First-principles data

We ran r2SCAN+rVV10 on Cs4AgCl3 in P4/mmm and found that its crystal density is 4.34 g cm⁻³, its E_hull (compound itself excluded from the hull) is 55 meV per atom and its atomisation energy per atom is 2.98 eV atom⁻¹.
In experiments on Na2Ta4O11 (R-3c), the density is 7.706 g/cm³ (natrotantite, calculated from X-ray cell). We ran r2SCAN meta-GGA on Na2Ta4O11 in R-3c and found that its crystal density is 7.69 g cm⁻³ and its atomisation energy per atom is 6.83 eV atom⁻¹.
We ran r2SCAN+rVV10 on Zn2NCl in I-42d and found that its crystal density is 4.62 g cm⁻³, its E_hull (compound itself excluded from the hull) is 11 meV per atom and its atomisation energy per atom is 3.03 eV atom⁻¹.
We ran r2SCAN meta-GGA on SrB2S4 in Cc and found that its crystal density is 2.55 g cm⁻³, its E_hull (compound itself excluded from the hull) is 14 meV per atom and its atomisation energy per atom is 4.80 eV atom⁻¹.
When Sb2SiS4F4 in C2 is calculated with r2SCAN+rVV10, the crystal density is 3.00 g cm⁻³, the E_hull (compound itself excluded from the hull) is 55 meV per atom and the atomisation energy per atom is 4.02 eV atom⁻¹.
When InCl3 (C2/m) is measured, the density is 3.46 g/cm³ (298 K) and the cohesive energy is 2.92 eV per atom (heats of formation). We ran r2SCAN+rVV10 on InCl3 in C2/m and found that its crystal density is 3.49 g cm⁻³, its E_hull (compound itself excluded from the hull) is -353 meV per atom and its atomisation energy per atom is 3.11 eV atom⁻¹.
When rhombohedral LaCuO3 is calculated with r2SCAN meta-GGA, the crystal density is 7.24 g cm⁻³ and the atomisation energy per atom is 5.54 eV atom⁻¹.
When CrP2 in Cmc2_1 is calculated with r2SCAN meta-GGA, the crystal density is 4.93 g cm⁻³, the E_hull (compound itself excluded from the hull) is 96 meV per atom, the atomisation energy per atom is 3.75 eV atom⁻¹ and the density of states at the Fermi level is 0.07 per eV per atom.
When Sc5Al3O12 in Ia-3d is calculated with r2SCAN meta-GGA, the crystal density is 3.83 g cm⁻³, the E_hull (compound itself excluded from the hull) is 84 meV per atom and the atomisation energy per atom is 6.82 eV atom⁻¹.
We ran r2SCAN meta-GGA on LaBeB in P-6m2 and found that its crystal density is 5.31 g cm⁻³ and its density of states at the Fermi level is 0.75 per eV per atom.
When BaZnOTe in R3m is calculated with r2SCAN meta-GGA, the crystal density is 5.53 g cm⁻³, the E_hull (compound itself excluded from the hull) is 34 meV per atom and the atomisation energy per atom is 4.00 eV atom⁻¹.
We ran r2SCAN meta-GGA on AgGeTaO5 in C2/c and found that its crystal density is 6.97 g cm⁻³ and its atomisation energy per atom is 5.68 eV atom⁻¹.
In the lab, SbF3 (Ama2) shows a density of 4.379 g/cm³ (orthorhombic, 294 K) and a cohesive energy of 3.66 eV per atom (heats of formation). We ran r2SCAN meta-GGA on SbF3 in Ama2 and found that its crystal density is 4.52 g cm⁻³, its E_hull (compound itself excluded from the hull) is -81 meV per atom and its atomisation energy per atom is 3.78 eV atom⁻¹.
When Sr4Al6O11Te in Cm is calculated with r2SCAN meta-GGA, the crystal density is 3.34 g cm⁻³, the E_hull (compound itself excluded from the hull) is 37 meV per atom and the atomisation energy per atom is 5.91 eV atom⁻¹.
We ran r2SCAN+rVV10 on Li4Mg3In4Cl14 in Cmmm and found that its crystal density is 3.14 g cm⁻³, its E_hull (compound itself excluded from the hull) is 36 meV per atom and its atomisation energy per atom is 3.41 eV atom⁻¹.
We ran r2SCAN+rVV10 on Ca4BiTe2I in Cmmm and found that its crystal density is 4.68 g cm⁻³, its E_hull (compound itself excluded from the hull) is 21 meV per atom and its atomisation energy per atom is 3.87 eV atom⁻¹.
We ran r2SCAN+rVV10 on Al2TeS4 in P4_2/mnm and found that its crystal density is 3.07 g cm⁻³, its E_hull (compound itself excluded from the hull) is 31 meV per atom and its atomisation energy per atom is 4.05 eV atom⁻¹.
When KLuCdPo3 in Cmcm is calculated with r2SCAN+rVV10, the crystal density is 7.55 g cm⁻³, the E_hull (compound itself excluded from the hull) is 0 meV per atom and the atomisation energy per atom is 3.32 eV atom⁻¹.
We ran r2SCAN meta-GGA on HoBeSiH in P4/nmm and found that its crystal density is 6.48 g cm⁻³ and its density of states at the Fermi level is 0.124 per eV per atom.
We ran r2SCAN meta-GGA on CaRh2 in Fd-3m and found that its crystal density is 7.74 g cm⁻³, its E_hull (compound itself excluded from the hull) is 7 meV per atom, its atomisation energy per atom is 4.76 eV atom⁻¹ and its density of states at the Fermi level is 1.13 per eV per atom.
We ran r2SCAN+rVV10 on K2InTaSe4 in I-42m and found that its crystal density is 4.70 g cm⁻³, its E_hull (compound itself excluded from the hull) is 89 meV per atom and its atomisation energy per atom is 4.01 eV atom⁻¹.
We ran r2SCAN meta-GGA on VO2F in Pc and found that its crystal density is 3.44 g cm⁻³, its E_hull (compound itself excluded from the hull) is -5 meV per atom and its atomisation energy per atom is 5.45 eV atom⁻¹.
Measurements on Pb2O(SO4) (C2/m) find a density of 7.02 g/cm³ (monoclinic, calculated from X-ray cell). When Pb2O(SO4) in C2/m is calculated with r2SCAN meta-GGA, the crystal density is 6.95 g cm⁻³, the E_hull (compound itself excluded from the hull) is -13 meV per atom and the atomisation energy per atom is 4.37 eV atom⁻¹.
We ran r2SCAN meta-GGA on cubic Laves phase NpIr2 and found that its crystal density is 19.04 g cm⁻³, its E_hull (compound itself excluded from the hull) is -106 meV per atom, its atomisation energy per atom is 6.92 eV atom⁻¹ and its density of states at the Fermi level is 1.17 per eV per atom.
When RbVTeO6 in P2_1 is calculated with r2SCAN meta-GGA, the crystal density is 4.75 g cm⁻³, the E_hull (compound itself excluded from the hull) is 10 meV per atom and the atomisation energy per atom is 4.62 eV atom⁻¹.
We ran optB88-vdW on CaBiI in P2_1/m and found that its crystal density is 6.34 g cm⁻³ and its density of states at the Fermi level is 0.16 per eV per atom.
We ran r2SCAN+rVV10 on LuAlF6 in R-3 and found that its crystal density is 5.09 g cm⁻³, its E_hull (compound itself excluded from the hull) is 51 meV per atom and its atomisation energy per atom is 5.84 eV atom⁻¹.
When SiS2 (orthorhombic, Ibam) is measured, the density is 2.02 g/cm³. When tetragonal SiS2 in I-42d is calculated with DFT (PBEsol), the crystal density is 2.35 g cm⁻³.
We ran r2SCAN+rVV10 on AgBrCl in C2/m and found that its crystal density is 4.61 g cm⁻³, its E_hull (compound itself excluded from the hull) is 76 meV per atom and its atomisation energy per atom is 2.38 eV atom⁻¹.
When Au3Bi in Pm-3n is calculated with r2SCAN meta-GGA, the crystal density is 15.89 g cm⁻³, the atomisation energy per atom is 2.96 eV atom⁻¹ and the density of states at the Fermi level is 0.423 per eV per atom.
When MgAlCrO4 spinel in Imma is calculated with r2SCAN+U, the crystal density is 4.00 g cm⁻³ and the E_hull (compound itself excluded from the hull) is 1 meV per atom.
When Ba2PdTl in Amm2 is calculated with r2SCAN meta-GGA, the crystal density is 6.62 g cm⁻³, the E_hull (compound itself excluded from the hull) is 78 meV per atom, the atomisation energy per atom is 3.05 eV atom⁻¹ and the density of states at the Fermi level is 0.86 per eV per atom.